compound; space group; system; method; remark; result
hydroxylated monoclinic ZrO2 (-111) facet with 4.5 μ-OH groups per nm²; -; C atom (bonded to 2 H, C and Zn, and to Zr of the surface) of intact adsorbed ZnEt2, adsorbed at a surface density of 0.75 × 10¹⁴ per cm²; r2SCAN on r2SCAN+rVV10 geometries; a bond of the surface opens; "ground-state Bader charge of C -0.35 e; final-state Bader charge of C, including the core-hole charge -1.17 e; adsorbate's uptake of Bader electrons in response to core ionisation (overstates the charge transfer) 0.21"
hexagonal titanium carbosilicide; P63/mmc, no. 194; gallium diffusing by the vacancy mechanism, Si-site substitutional–vacancy pair, vacancy also on the Si site; RPBE on r2SCAN geometries; not checked against measurements; solute–vacancy binding energy (positive = attractive) -0.01 eV
Si on Ga's site with added H near the interface of Al2O3 on GaN(0001); -; 0.9 Å inside GaN from interface 1, Al2O3/GaN on the (0001) Ga face; TASK; "one site in one model; a metastable level in HSE06; the passivant doesn't stay bonded at the defect; the same calculation in HSE06 missed its lab check"; E(+1/0) − EV, with EV of GaN 0.88 eV
aqueous cleavage of the Si-C bond of Si(OH)-CH2 at a corner of the cage Si4(CH2)6, whose other corners bear H (a cluster model of SiC) by acid hydrolysis with H3O⁺; -; dissociative route in 1 M etchant with 3 extra explicit solvent waters; PBE0-D3(BJ)/SMD//B3LYP-D4; "this method missed its lab check; no saddle was found, so a constrained structure stands in for it; probably too high, as the hydronium must stay beside the bond"; ΔG‡(TS2) with respect to the separated reactants for Si–O bond formation at 25 °C 77.7 kJ/mol